Computed values

In2O3 in the Ia-3 structure with 1.56% substitution of In by Mo (4.8×10²⁰ cm⁻³), periodic neutral impurity centers of point group -3, first coordination shell of 6 O, pristine r2SCAN lattice vectors, non-SOC calculation
functional: LAK on r2SCAN geometries
remark: not checked against measurements; another form is close in energy, and other methods may prefer it; dopant states pin the Fermi level, so the carrier count is an estimate
projection of the CBM state onto Mo: 5.1 %
CBM spin splitting (minority − majority): 0.033 eV